First-principles data

Crystal & Case & Method & Remark & Minimum bond distance r_min(Rh–Rh) [Å] & Length of the longest rhodium–rhodium bond [Å] & Rh(surface)-N(adsorbate) bond distance [Å] \\
\hline
clean Rh(111) & surface Rh atom (bonded to 9 Rh, and to N of the adsorbate; 0.1 Å above the adsorbate-free surface's top heavy atom; one of 4 alike) beside the adsorbed product of the step N2H4 → NH2* + NH2* (N2H4 dissociates at its N-N bond), surface coverage 1.01 nm⁻² & r2SCAN+rVV10 & the product may have lower forms & 2.67 & 2.74 & 2.06 \\